compound	space group	case	theory	remark	result
SiF2(CH3)2 adsorbed on Pt(111)	-	-	detailed balance with unit sticking on optB88-vdW//rev-vdW-DF2	the same calculation in rev-vdW-DF2 missed its lab check on binding energies	log10 of the desorption rate constant in s⁻¹ (200 °C) 10.6; log10 of the desorption rate constant in s⁻¹ (300 °C) 11.4; log10 of the desorption rate constant in s⁻¹ (400 °C) 11.9
non-crystalline Ga2O3	-	O atom (neighbours Ga at 1.86 Å (which has 4 O), Ga at 1.92 Å (5 O), Ga at 1.98 Å (6 O)), no defects, quench #8, broadening = 1 eV, energy calibrated to expt. ZnO peak	r²SCAN with a full core hole	not checked against measurements; a learned potential made the glass	peak cross-section of the O K-edge absorption (1st of 2 peaks) 1.26 Mb; peak cross-section of the O K-edge absorption (2nd of 2 peaks) 0.91 Mb
amorphous HfO2 on single-layer MoS2	-	S atom (bonded to 3 Mo at 2.35 to 2.36 Å; 3.1 Å from the defect's centre; 1.6 Å into the monolayer MoS2 from the other interface) at an S vacancy (charge +1; spin moment 1 μB; 1.5 Å into the monolayer MoS2 from the interface) in a stack	HSE06 on HSE06+D3(BJ) geometries	one small model of the interface	intrinsic-atomic-orbital (IAO) charge of S (ground state) -0.14 e
amorphous indium gallium zinc oxide with an atomic ratio of In:Ga:Zn = 1:2:1	-	Ga atom (bonded to 4 O; to 5 O without the defect; 3.52 Å from the defect) at interstitial H (charge -1; as a hydroxyl; nearest metals In at 2.7 Å, In at 2.9 Å, Ga at 3.1 Å, Ga at 3.2 Å and In at 3.2 Å)	LAK on r²SCAN geometries	such values missed their lab check; a learned potential made the glass; metals trap two of the electrons, and in HSE06 such forms are almost never as stable as charge +1; includes a lasting rearrangement of the glass	quadrupole coupling C_Q of ⁷¹Ga 10.8 MHz
gaseous WO(OH)2	-	name: dihydroxooxotungsten	binary-encounter-Bethe (BEB) theory on G0W0 levels//ωB97X-D3(BJ)	not checked against measurements	total electron-impact ionization cross section at 8 eV 0.0695 Å²; total electron-impact ionization cross section at 10 eV 0.561 Å²; total electron-impact ionization cross section at 12 eV 1.01 Å²; total electron-impact ionization cross section at 15 eV 2.10 Å²; total electron-impact ionization cross section at 20 eV 4.30 Å²; total electron-impact ionization cross section at 30 eV 7.37 Å²
a-InGaO (In:Ga = 1:1)	-	In atom (bonded to 5 O and 1 H; to 4 O without the defect; 1.86 Å from the defect) at interstitial H (charge -1; as H on metal; nearest metals Ga at 1.8 Å, In at 1.9 Å, In at 3.0 Å, In at 3.6 Å and In at 3.7 Å)	DFT-r2SCAN	not checked against measurements; a learned potential made the glass; usually not the lowest form at this charge; includes a lasting rearrangement of the glass; without the cell's charged background, about 0.2 eV higher per unit of positive charge; with the core hole its sign may differ	initial-state In 1s binding-energy shift (relative to its element's mean in the defect-free film) -0.08 eV; initial-state In 1s binding-energy shift (relative to the same atom without the defect) -0.14 eV
CuAl2	I4/mcm, No. 140	freestanding 1.1-nm-thick (100)-oriented thin film, atomic layers: 11, termination: Al on both faces, as-cut spacing to next Al layer: 1.09 Å, adsorbate: ordered Cl on top face, coverage: 3.5 atoms/nm², temperature: 300 K, transport direction: [010]	PBEsol on rescaled r²SCAN geometries	not checked against measurements; partly reconstructed from the ideal cut	ballistic conductance per width (Fermi level shifted by -0.2 eV) 10.1 G₀/nm; ballistic conductance per width (Fermi level shifted by -0.1 eV) 10.5 G₀/nm; ballistic conductance per width (Fermi level shifted by +0.1 eV) 9.80 G₀/nm; ballistic conductance per width (Fermi level shifted by +0.2 eV) 9.90 G₀/nm
gas-phase reaction WCl6 + H2O2 → W(OOH)Cl5 + HCl	-	-	ωB97X-D3(BJ)	-	W-Cl distance (reacting bond in the first reactant) 2.27 Å; W-Cl Mayer bond order (reacting bond in the first reactant) 1.17; Hirshfeld charge on the W in the first reactant 0.57 e; H-O distance (reacting bond in the second reactant) 0.97 Å; H-O Mayer bond order (reacting bond in the second reactant) 0.98
the reaction Al(CH3CH(CH2)CH3)2Cl* → Al(CH3CH(CH2)CH3)Cl* + CH3CH(CH2)CH3* on Al-terminated NiAl(100)	-	-	r²SCAN+rVV10//rev-vdW-DF2	this method puts whole depositions too far uphill	reaction energy (each species adsorbed separately) -0.49 eV
reaction Ni(CH2CHCH2)(Cp)* → Ni(CH2CHCH)(Cp)* + H* on Ni/Si-terminated NiSi(010) (axes b < a < c)	-	-	rev-vdW-DF2	this method missed its lab check	activation barrier from the adsorbed reactant 0.91 eV; energy of the transition state relative to the gas-phase reactant -1.76 eV
amorphous InGaZn4O7 with an amorphous HfO2 overlayer	-	Hf atom (bonded to 6 O at 2.01 to 2.28 Å; 2.1 Å from the defect's centre; 3.8 Å into the amorphous HfO2 from the interface) at an O vacancy (charge 0; 3.1 Å into the amorphous HfO2 from the interface) in a stack	HSE06 ΔSCF	atoms' shifts narrowly missed their lab check; one small model of the interface; includes a wider rearrangement of the stack; the frozen core made Hf's shifts 21% too large in test molecules	core-level Hf 4f binding-energy shift (relative to the same atom without the defect) -0.85 eV
amorphous indium gallium zinc oxide with an atomic ratio of In:Ga:Zn = 1:3:6	-	O atom (bonded to 3 Ga and 1 Zn; 2.70 Å from the defect) at interstitial H (charge +1; as a hydroxyl; nearest metals Ga at 2.4 Å, Zn at 2.6 Å, Zn at 2.6 Å, Ga at 2.8 Å and Zn at 3.1 Å)	HSE06 on r²SCAN geometries	such values missed their lab check; a learned potential made the glass	quadrupole coupling C_Q of ¹⁷O 3.14 MHz